First-principles data

compound	symmetry	case	theory	remark	result	experiment
AlN(0001) with 75% of the surface Al atoms bearing NH₂ and 25% bearing NH₃	-	tris(acetylacetonato)ruthenium adsorbed, slab cell with a surface area of 1.00 nm²	transition-state theory on HSE06-D3(BJ)//r²SCAN+rVV10	not checked against measurements; crowded by its periodic images; the polar slab has an unscreened field	Arrhenius activation energy of molecular desorption at 250 °C 0.83 eV; log10 of the molecular desorption rate constant in s⁻¹ at 150 °C 10.5; log10 of the molecular desorption rate constant in s⁻¹ at 250 °C 12.4	-
amorphous multicomponent oxide with In, Ga and Zn cations in a mole ratio of 2:1:1	-	Zn atom (bonded to 4 O at 1.91 to 2.03 Å), quenched structure 2, no defects	r²SCAN with semicore states	such values missed their lab check; a learned potential made the glass	QCC C_Q for Zn-67 25.1 MHz	-
[Bi(H₂O₂)(OH)(H₂O)₄]²⁺ dissolved in water	-	distorted pentagonal pyramidal, singlet, ligand bound by 1 OH, protonated at O and coordinated O; ligand, in any protonation state: peroxide	B3LYP-D4/C-PCM with no outer waters	-	O–H bond length for the most positively charged H 0.973 Å; zero-point energy 366.7 kJ mol⁻¹; CN_Bi 6	-
Al-terminated θ-CuAl2(110) with 8.0 O atoms per nm², deposited at random and annealed	-	mean of 2 samples, cut with its top layer 1.35 Å above the next (Al) layer, termination variant 1, 163 Å² surface cell	r²SCAN	-	average interfacial Al-O bond length (added atoms to substrate) 1.79 Å	-
gaseous CoCl2(SMe2)⁺	-	quintet, cation of: dichloro(dimethyl sulfide)cobalt	B2GP-PLYP-D3(BJ)//ωB97X-D3(BJ)	the triplet is spin-contaminated, so the true gap may differ much; a ground state's spin is unsure	electronic energy difference (triplet minus quintet) 0.39 eV	-
gaseous SnCl2(thf)⁺	-	doublet, cation of: dichloro(tetrahydrofuran)tin	ωB97X-D3(BJ)	-	ZPE correction 3.325 eV	-
InGaZnO₄ (IGZO)	#10	Zn-on-In antisite (ZnIn), Ga and Zn ordered in rows, charge +1, spin 1, on the In site with 6 O at a mean 2.19 Å, about Cs symmetry, nucleus: In with 6 O at 2.15 to 2.24 Å, 2.24 Å from the atom with the most spin, mean of 2 alike	r²SCAN on HSE06 geometries	the isotropic part lacks core polarization	A_iso(¹¹⁵In) -25.6 MHz; axial component of the ¹¹⁵In hyperfine tensor, (A∥ − a_iso)/2 -0.59 MHz	-
(101)-oriented α-cristobalite SiO₂ with surface concentrations of 2.4 × 10¹⁴ OSi(CH3)3/cm² and 2.4 × 10¹⁴ OH/cm²	-	surface O atom (bonded to H and Si, and to Ta of the adsorbate; 3.3 Å below the adsorbate-free surface's top heavy atom) beside intact adsorbed TaCl5, adsorbed at a surface density of 0.61 × 10¹⁴ per cm²	r²SCAN+rVV10	one of several forms of this termination	interatomic distance between bonded O and H atoms 0.97 Å; interatomic distance between bonded O and Si atoms 1.69 Å; surface–adsorbate O–Ta bond length 2.28 Å	-
rhombohedral Sb2Te3	R-3m	interstitial C	DD-RSH-CAM	a lower state may be missing; this method missed its lab check	most positive stable charge 0.00 e; q_min (lowest stable charge state) -2 e	-
hydroxylated α-Al₂O₃(0001) (15.3 bridging OH/nm²)	-	O atom (in C3H8AlO2; bonded to H and Al) of the adsorbed product of the step O-AlMe(OiPr)* + H2O → O-Al(OH)(OiPr)* + CH4 (earlier: AlMe2(OiPr) monomer binds at O-H and loses Me as CH4), adsorbed at a surface density of 0.73 × 10¹⁴ per cm²	PBEsol ΔSCF on r²SCAN+rVV10 geometries	its lab check passed, but had no case like this; the product may have lower forms	O 1s XPS binding energy referred to the vacuum level of the surface before adsorption and calibrated to a single measured peak 535.33 eV; E_B(O 1s) − E_B(substrate O 1s) 0.99 eV	-
amorphous ZrO2 on amorphous Al2O3	-	O atom (bonded to 3 Al at 1.75 to 1.98 Å; 4.5 Å from the defect's centre; 1.9 Å into the amorphous Al2O3 from the interface) at an O vacancy (charge 0; 0.6 Å into the amorphous ZrO2 from the interface) in a stack	HSE06 ΔSCF	atoms' shifts narrowly missed their lab check; one small model of the interface; includes this model's interface dipole	O 1s BE shift (reference: mean peak position inside the amorphous ZrO₂, defect absent) 0.96 eV	-
BAs	F-43m	-	PBEsol	-	unit-cell edge length a 4.767 Å	a = 4.783 Å (zincblende, single crystal)